Computed values

crystal & symmetry & functional & result \\
\hline
La$_{2}$Ir$_{3}$PtAs$_{4}$ & #115 & r2SCAN & density of states at the Fermi level with spin-orbit coupling 0.53 per eV per atom \\
Rb2PuHfTe4 & P2/m & r2SCAN+rVV10 & density of states at the Fermi level with spin-orbit coupling 0.46 per eV per atom \\
Sc$_{4}$IrCu$_{2}$In & #166 & r2SCAN & density of states at the Fermi level with spin-orbit coupling 0.55 per eV per atom \\
Y$_{2}$PtGeSi & #12 & r2SCAN & density of states at the Fermi level with spin-orbit coupling 0.54 per eV per atom \\
EuPt$_{4}$In & #216 & r2SCAN & density of states at the Fermi level with spin-orbit coupling 0.85 per eV per atom \\
NbFeCoIr & #47 & r2SCAN & density of states at the Fermi level with spin-orbit coupling 0.65 per eV per atom; cohesive energy per atom with spin-orbit coupling (SOC) 5.71 eV atom⁻¹ \\
PdCuAu5 & Cmmm & r2SCAN & density of states at the Fermi level with spin-orbit coupling 0.33 per eV per atom \\
Mg2ZrSn & P4/mmm & r2SCAN & density of states at the Fermi level with spin-orbit coupling 0.36 per eV per atom \\
TiTaAlC & #187 & r2SCAN & density of states at the Fermi level with spin-orbit coupling 0.34 per eV per atom; cohesive energy per atom with spin-orbit coupling (SOC) 6.58 eV atom⁻¹ \\
Y$_{5}$Bi$_{3}$ & #62 & r2SCAN+rVV10 & density of states at the Fermi level with spin-orbit coupling 0.45 per eV per atom \\
Ba$_{3}$PbRhO$_{6}$ & #167 & r2SCAN & density of states at the Fermi level with spin-orbit coupling 0.32 per eV per atom \\
Mg$_{2}$PtAg & #225 & r2SCAN & density of states at the Fermi level with spin-orbit coupling 0.30 per eV per atom \\
Hf$_{4}$RuRh$_{3}$ & #123 & r2SCAN & density of states at the Fermi level with spin-orbit coupling 0.78 per eV per atom; cohesive energy per atom with spin-orbit coupling (SOC) 6.62 eV atom⁻¹ \\
Sr$_{3}$Au$_{2}$Ga$_{4}$ & #12 & r2SCAN & density of states at the Fermi level with spin-orbit coupling 0.48 per eV per atom \\
PuTc$_{4}$As$_{2}$ & #65 & r2SCAN & density of states at the Fermi level with spin-orbit coupling 0.23 per eV per atom \\
PtInTe & #29 & r2SCAN & density of states at the Fermi level with spin-orbit coupling 0.57 per eV per atom \\
Fr4NaHg3F12 & Im-3m & r2SCAN & density of states at the Fermi level with spin-orbit coupling 0.29 per eV per atom \\
NiAuGe$_{2}$ & #164 & r2SCAN & density of states at the Fermi level with spin-orbit coupling 0.41 per eV per atom \\
Ca$_{5}$Pt$_{3}$ & #140 & r2SCAN & density of states at the Fermi level with spin-orbit coupling 0.29 per eV per atom; cohesive energy per atom with spin-orbit coupling (SOC) 4.04 eV atom⁻¹ \\
Pd$_{2}$PtAg$_{6}$ & #12 & r2SCAN & density of states at the Fermi level with spin-orbit coupling 0.26 per eV per atom \\
KNaPo5 & Cm & r2SCAN+rVV10 & density of states at the Fermi level with spin-orbit coupling 0.15 per eV per atom \\
Cs$_{2}$HgTeBr$_{6}$ & #225 & r2SCAN+rVV10 & density of states at the Fermi level with spin-orbit coupling 0.03 per eV per atom \\
Ca$_{2}$MgAu$_{4}$Al$_{3}$ & #115 & r2SCAN & density of states at the Fermi level with spin-orbit coupling 0.46 per eV per atom \\
UPtGa5 & P4/mmm & r2SCAN & density of states at the Fermi level with spin-orbit coupling 0.44 per eV per atom \\